First-principles data

NbMnP₂ (Pnma) by r2SCAN meta-GGA => 44 component of the elastic stiffness tensor in Voigt notation 106 GPa, 55 component of the elastic stiffness tensor in Voigt notation 80.2 GPa, 66 component of the elastic stiffness tensor in Voigt notation 135 GPa
Ca₂NbN₃ (C2/c) by r2SCAN meta-GGA => 44 component of the elastic stiffness tensor in Voigt notation 92.2 GPa, 55 component of the elastic stiffness tensor in Voigt notation 115 GPa, 66 component of the elastic stiffness tensor in Voigt notation 91.6 GPa, 15 component of the elastic stiffness tensor in Voigt notation 7.0 GPa, 25 component of the elastic stiffness tensor in Voigt notation 6.0 GPa, 35 component of the elastic stiffness tensor in Voigt notation -15.7 GPa
Mo₉Se₁₁ (P6₃/m) by r2SCAN meta-GGA => 11 component of the elastic stiffness tensor in Voigt notation 41.5 GPa, 12 component of the elastic stiffness tensor in Voigt notation 23.1 GPa, 13 component of the elastic stiffness tensor in Voigt notation 30.2 GPa, 33 component of the elastic stiffness tensor in Voigt notation 118 GPa, 44 component of the elastic stiffness tensor in Voigt notation 21.9 GPa
BaHfSe₃ (C2/c) by r2SCAN+rVV10 (remark: elastically unstable) => 11 component of the elastic stiffness tensor in Voigt notation 65.9 GPa, 12 component of the elastic stiffness tensor in Voigt notation 26.8 GPa, 13 component of the elastic stiffness tensor in Voigt notation 16.8 GPa, 22 component of the elastic stiffness tensor in Voigt notation 73.6 GPa, 23 component of the elastic stiffness tensor in Voigt notation 19.8 GPa, 33 component of the elastic stiffness tensor in Voigt notation 119 GPa
SrPdSb (P-6m2) by r2SCAN+rVV10 => 11 component of the elastic stiffness tensor in Voigt notation 126 GPa, 12 component of the elastic stiffness tensor in Voigt notation 77.7 GPa, 13 component of the elastic stiffness tensor in Voigt notation 38.4 GPa, 33 component of the elastic stiffness tensor in Voigt notation 57.5 GPa, 44 component of the elastic stiffness tensor in Voigt notation 27.0 GPa
Ba₃Sc₂Bi₄ (C2/m) by r2SCAN+rVV10 => 46 component of the elastic stiffness tensor in Voigt notation 4.1 GPa
MgAg₂Al₂ (C2/m) by r2SCAN meta-GGA => 46 component of the elastic stiffness tensor in Voigt notation 1.1 GPa
C₈H₁₃NO₅S (Cmc2₁) by r2SCAN+rVV10 => 44 component of the elastic stiffness tensor in Voigt notation 4.3 GPa, 55 component of the elastic stiffness tensor in Voigt notation 11.0 GPa, 66 component of the elastic stiffness tensor in Voigt notation 0.8 GPa
Ca₁₀(PO₄)₆S (P-3) by r2SCAN meta-GGA => 11 component of the elastic stiffness tensor in Voigt notation 139 GPa, 12 component of the elastic stiffness tensor in Voigt notation 47.8 GPa, 13 component of the elastic stiffness tensor in Voigt notation 67.3 GPa, 33 component of the elastic stiffness tensor in Voigt notation 176 GPa, 44 component of the elastic stiffness tensor in Voigt notation 48.8 GPa, 14 component of the elastic stiffness tensor in Voigt notation -1.1 GPa
EuHgPb (P6₃mc) by r2SCAN meta-GGA => 11 component of the elastic stiffness tensor in Voigt notation 80.6 GPa, 12 component of the elastic stiffness tensor in Voigt notation 43.9 GPa, 13 component of the elastic stiffness tensor in Voigt notation 23.7 GPa, 33 component of the elastic stiffness tensor in Voigt notation 56.1 GPa, 44 component of the elastic stiffness tensor in Voigt notation 31.2 GPa
Na₃AuS₂ (R-3c) by r2SCAN meta-GGA => 11 component of the elastic stiffness tensor in Voigt notation 44.3 GPa, 12 component of the elastic stiffness tensor in Voigt notation 19.9 GPa, 13 component of the elastic stiffness tensor in Voigt notation 18.8 GPa, 33 component of the elastic stiffness tensor in Voigt notation 88.1 GPa, 44 component of the elastic stiffness tensor in Voigt notation 14.5 GPa, 14 component of the elastic stiffness tensor in Voigt notation 1.8 GPa
Cs₄GeSiS₆ (Cm) by r2SCAN+rVV10 => 11 component of the elastic stiffness tensor in Voigt notation 33.8 GPa, 12 component of the elastic stiffness tensor in Voigt notation 6.4 GPa, 13 component of the elastic stiffness tensor in Voigt notation 14.1 GPa, 22 component of the elastic stiffness tensor in Voigt notation 41.0 GPa, 23 component of the elastic stiffness tensor in Voigt notation 8.6 GPa, 33 component of the elastic stiffness tensor in Voigt notation 41.1 GPa
Pd₄In (C2/m) by r2SCAN meta-GGA (remark: elastically unstable) => 44 component of the elastic stiffness tensor in Voigt notation 21.3 GPa, 55 component of the elastic stiffness tensor in Voigt notation 41.4 GPa, 66 component of the elastic stiffness tensor in Voigt notation 42.5 GPa, 15 component of the elastic stiffness tensor in Voigt notation 20.0 GPa, 25 component of the elastic stiffness tensor in Voigt notation -44.8 GPa, 35 component of the elastic stiffness tensor in Voigt notation 8.3 GPa
C₁₀H₈N₂Se (P-1) by r2SCAN+rVV10 => 44 component of the elastic stiffness tensor in Voigt notation 6.3 GPa, 55 component of the elastic stiffness tensor in Voigt notation 12.3 GPa, 66 component of the elastic stiffness tensor in Voigt notation 5.8 GPa, 14 component of the elastic stiffness tensor in Voigt notation 2.1 GPa, 15 component of the elastic stiffness tensor in Voigt notation 3.5 GPa, 16 component of the elastic stiffness tensor in Voigt notation 1.9 GPa
YRhPt (Imma) by r2SCAN meta-GGA => 44 component of the elastic stiffness tensor in Voigt notation 84.7 GPa, 55 component of the elastic stiffness tensor in Voigt notation 89.4 GPa, 66 component of the elastic stiffness tensor in Voigt notation 55.0 GPa
ZnNiP₂O₇ (P2₁/c) by r2SCAN+U => 46 component of the elastic stiffness tensor in Voigt notation -17.3 GPa
Sr₃PdCu (P2₁/m) by r2SCAN meta-GGA => 11 component of the elastic stiffness tensor in Voigt notation 52.7 GPa, 12 component of the elastic stiffness tensor in Voigt notation 13.5 GPa, 13 component of the elastic stiffness tensor in Voigt notation 10.1 GPa, 22 component of the elastic stiffness tensor in Voigt notation 46.2 GPa, 23 component of the elastic stiffness tensor in Voigt notation 18.2 GPa, 33 component of the elastic stiffness tensor in Voigt notation 34.9 GPa
RhPt4In (C2/m) by r2SCAN meta-GGA => 11 component of the elastic stiffness tensor in Voigt notation 331 GPa, 12 component of the elastic stiffness tensor in Voigt notation 208 GPa, 13 component of the elastic stiffness tensor in Voigt notation 168 GPa, 22 component of the elastic stiffness tensor in Voigt notation 309 GPa, 23 component of the elastic stiffness tensor in Voigt notation 187 GPa, 33 component of the elastic stiffness tensor in Voigt notation 336 GPa
Ca2LaNi4Ga2 (C2/m) by r2SCAN meta-GGA => 11 component of the elastic stiffness tensor in Voigt notation 101 GPa, 12 component of the elastic stiffness tensor in Voigt notation 47.0 GPa, 13 component of the elastic stiffness tensor in Voigt notation 53.3 GPa, 22 component of the elastic stiffness tensor in Voigt notation 143 GPa, 23 component of the elastic stiffness tensor in Voigt notation 60.0 GPa, 33 component of the elastic stiffness tensor in Voigt notation 116 GPa
Ni₃AgN (Pm-3m) by r2SCAN meta-GGA => 11 component of the elastic stiffness tensor in Voigt notation 328 GPa, 12 component of the elastic stiffness tensor in Voigt notation 147 GPa, 44 component of the elastic stiffness tensor in Voigt notation 66.6 GPa
CrPSe₂S₂ (C2/m) by r2SCAN+rVV10 => 44 component of the elastic stiffness tensor in Voigt notation 11.7 GPa, 55 component of the elastic stiffness tensor in Voigt notation 7.6 GPa, 66 component of the elastic stiffness tensor in Voigt notation 47.5 GPa, 15 component of the elastic stiffness tensor in Voigt notation 0.7 GPa, 25 component of the elastic stiffness tensor in Voigt notation 3.2 GPa, 35 component of the elastic stiffness tensor in Voigt notation -1.3 GPa
CoCrSe₄ (P2/m) by r2SCAN+rVV10 => 11 component of the elastic stiffness tensor in Voigt notation 54.6 GPa, 12 component of the elastic stiffness tensor in Voigt notation 38.2 GPa, 13 component of the elastic stiffness tensor in Voigt notation 40.0 GPa, 22 component of the elastic stiffness tensor in Voigt notation 131 GPa, 23 component of the elastic stiffness tensor in Voigt notation 40.1 GPa, 33 component of the elastic stiffness tensor in Voigt notation 114 GPa
GdFeO3-type BiRhO₃ by r2SCAN meta-GGA => 44 component of the elastic stiffness tensor in Voigt notation 44.5 GPa, 55 component of the elastic stiffness tensor in Voigt notation 91.0 GPa, 66 component of the elastic stiffness tensor in Voigt notation 76.3 GPa
Zr₂MnGe₂ (C2/m) by r2SCAN meta-GGA => 11 component of the elastic stiffness tensor in Voigt notation 204 GPa, 12 component of the elastic stiffness tensor in Voigt notation 83.1 GPa, 13 component of the elastic stiffness tensor in Voigt notation 60.7 GPa, 22 component of the elastic stiffness tensor in Voigt notation 208 GPa, 23 component of the elastic stiffness tensor in Voigt notation 87.9 GPa, 33 component of the elastic stiffness tensor in Voigt notation 247 GPa